First-principles data

HSE06 gives Nd3AlS6 in Cmc21, #36 (remark: 4f levels left out) a computed direct band gap of 2.96 eV.
r2SCAN gives Sr2Cu4AuSb3 in P-4m2 a N(EF) of 0.26 per eV per atom.
r2SCAN+rVV10 gives Tl3CeAc2Te6 in C2/m, #12 an average Bader charge of Tl of 0.49 e, an average Bader charge of Ce of 1.70 e, an average Bader charge of Ac of 1.89 e and an average Bader charge of Te of -1.16 e.
HSE06 gives LiScP2S6 in P-31c, #163 a computed energy gap of 3.0 eV.
r2SCAN predicts that Ba2IrO4 in I41/acd, #142 has a spin polarization of the current of -93 %.
r2SCAN gives Zr2Co2Al in P4/mbm, #127 an Im ε_inter at ħω = 3 eV of 19 and an Im ε_inter at ħω = 5 eV of 9.0.
r2SCAN predicts that La3Ir2PdSn3 in P-62m, #189 has a 400–700 nm absorption cross section per volume of a sphere in water in the small-particle limit of 12 μm²/μm³ and a 700–1350 nm absorption cross section per volume of a sphere in water in the small-particle limit of 4.5 μm²/μm³.
r2SCAN+rVV10 predicts that Ag2CdPdCl6 in P1, #1 has an effective hole mass 16° away from the [1−10] direction of 1.9 mₑ, a mh at 14° to the (001) plane normal of 8.1 mₑ and an effective hole mass 11° away from the [110] direction of 10 mₑ.
HSE06 gives Rb3Ce2MgSe6 in C2/m, #12 a computed direct band gap of 0.26 eV.
r2SCAN predicts that AgV2AsO8 in P-3m1 has a DOS effective mass md* of the conduction band of 8.1 mₑ, an effective conduction band density of states (300 K) of 5.7e+20 per cm³, an energy offset of the second conduction band from the first of 0.43 eV, a valence-band hole effective mass of 7.5 mₑ, a valence-band density-of-states effective mass of 18 mₑ and an effective DOS Nv (T = 300 K) of 2e+21 per cm³.
r2SCAN+rVV10 shifted to the HSE06 gap gives C4H2KN3O in P21/c, #14 a RI (long-wavelength limit) of 1.69, an electronic dielectric constant of 2.84, an index of refraction at 589 nm of 1.72, a double refraction at long wavelengths of 0.349, a double refraction for 589 nm light of 0.378 and an Abbe number Vd of 29.
r2SCAN predicts that Gd2W3O12 in Pbcn has an O 2p orbital occupancy per atom of 4.8 and an occupied O 2p band centre relative to the VBM of -1.62 eV.
r2SCAN gives Fe2Pd2Pt in Immm, #71 a free-carrier plasma energy without interband screening of 6.05 eV, a minimum principal-axis bare plasma energy ħω_p,min of 5.23 eV, a solar-weighted absorptance of an optically thick sample of 36 %, a luminous transmittance T_lum for a 10 nm thin film of 15 %, a spectral extent of optical hyperbolicity of 0.00 eV and a mean interband ε″ (800–2500 nm) of 28.
r2SCAN predicts that yttrium polyphosphate in C2221, #20 has a computed direct band gap of 6.41 eV.
HSE06 gives Hg4BeSe5 in I-4, #82 a computed energy gap of 0.6 eV.
r2SCAN+rVV10 gives the 121Sb Mössbauer spectrum of Rb2CuSbCl6 in Fm-3m a chemical isomer shift of antimony with respect to InSb of -10.04 mm/s and a Sb quadrupole interaction eQV_zz of 0.00 mm/s.